Simulation summary

Q: What does PBEsol give for MgZn5Se4Te2 (space group P3m1)?
A: The c13 is 33.30 GPa, the c33 is 104.7 GPa, the c44 is 17.16 GPa, the VRH Poisson's ratio is 0.322, the polycrystalline longitudinal sound velocity is 4.069 km s⁻¹ and the isotropic aggregate V_S is 2.084 km s⁻¹.